the study of a defect (r²SCAN, against HSE06's band edges) gives the point defect H_i in Y2ScN3 in P-3m1, no. 164 a mid-gap defect formation energy in the most favourable chemical-potential limit of 0.34 eV.

r²SCAN predicts that a Sr4Ir6O19(110) slab in I23, no. 197 has a surface energy per unit area of 1.20 J/m^2.

r²SCAN+rVV10 gives B1 CaTe a bulk modulus K of 42 GPa. Measurements on it find a bulk modulus of 41.8 GPa (rocksalt).

r²SCAN predicts that the (110) surface of BeAlB in F-43m has a workfunction of 4.42 eV.

r²SCAN predicts that a delafossite CuRhO2(11-23) slab has a surface energy per unit area of 1.61 J/m^2.

r²SCAN+rVV10 gives NbGa31Sb8As24 in R3m, no. 160 a mean atomic volume of 24.1 A^3/atom.

r²SCAN gives Sc11Ru4 in Fm-3m, no. 225 a bulk modulus K of 97 GPa.

RPBE gives the (02-3) surface of Pd13Sn2 in P-1 a workfunction of 4.80 eV.